- scheelite SrWO4, (001) facet: r2SCAN ionization potential (IP) 7.52 eV
- InTe in I4/mcm, (100) facet: PBEsol ionization potential (IP) 4.64 eV
- chalcopyrite MgSnAs2 in I-42d, (110) facet: r2SCAN ionization potential (IP) 5.43 eV
- PbHfS3 in Pnma, (001) facet: r2SCAN ionization potential (IP) 5.86 eV
- PbY2Te4 in P2/m, (001) facet: r²SCAN+rVV10 ionization potential (IP) 4.57 eV
- H-type La2Si2O7 in P-1, (100) surface: r2SCAN ionization potential (IP) 6.94 eV
- YSb3S6 in P21/m, (10-1) facet: r²SCAN+rVV10 ionization potential (IP) 5.68 eV
- Sr2CeO4 in Pbam, (111) facet: r²SCAN+rVV10 ionization potential (IP) 4.29 eV
- Sr4TeSe3 in R3m, (11-20) surface: r²SCAN+rVV10 ionization potential (IP) 4.81 eV
- Rb4PaO5 in I4, (110) facet: r2SCAN ionization potential (IP) 2.98 eV
- NaGeIO6 in P312, (0001) facet: r2SCAN ionization potential (IP) 6.57 eV
- NiSc7Br12 in R-3, (11-20) facet: r2SCAN ionization potential (IP) 3.96 eV
- Y2GeI2 in R-3m, (0001) surface: r²SCAN+rVV10 ionization potential (IP) 4.74 eV
- Sr2F5 in Ibam, (010) facet: r2SCAN ionization potential (IP) 8.32 eV
- BaLaCuTe3 in Pnma, (101) facet: r2SCAN ionization potential (IP) 4.85 eV
- Bi2SiO5 in Cmc21, (310) facet: r2SCAN ionization potential (IP) 6.10 eV
- Sr4In2O7 in P21/c, (100) facet: r2SCAN ionization potential (IP) 5.09 eV
- AgCdAlTe3 in Cm, (010) facet: r2SCAN ionization potential (IP) 5.43 eV
- In2SbP in I-42d, (110) surface: r2SCAN ionization potential (IP) 5.07 eV
- Rb2CrO4 in Pnma, (001) facet, NM calculation: r2SCAN ionization potential (IP) 5.49 eV
- BiAlSeCl4 in I-4, (001) surface: r²SCAN+rVV10 ionization potential (IP) 7.16 eV
- Ba5Ta4O15 in P-3m1, (0001) facet: r2SCAN ionization potential (IP) 4.99 eV
- tetradymite-type Sb2Te2Se, (0001) facet: r²SCAN+rVV10 ionization potential (IP) 4.98 eV
- LiZn3Se4 in I-42m, (100) facet: r²SCAN+rVV10 ionization potential (IP) 4.96 eV